Computed values

compound & space group & case & functional & result \\
\hline
CaLa4Te5 & I4/mmm, no. 139 & neutral lanthanum-on-calcium antisite, periodic cell with 50 atoms & r2SCAN meta-GGA & mean radial displacement of the defect's first coordination shell (positive outward) 0.055 angstrom; largest displacement magnitude among host-lattice atoms 0.062 angstrom \\
Ti4AuGa3 & P4/mmm, no. 123 & substitutional germanium on the gallium site (site 2 of 2), on 1 of 12 sublattice sites & BEEF-vdW & N(E) within ~0.4 eV of EF 0.801 states/eV per atom \\